DFT results

wurtzite zinc oxide (P6$_3$mc), Li$_{\mathrm{i}}$ center, trigonal C_3v center, charge q = +1
functional: PBEsol at r2SCAN's lattice
average distance between the defect Li atom and 3 neighboring O atoms: 1.927 Å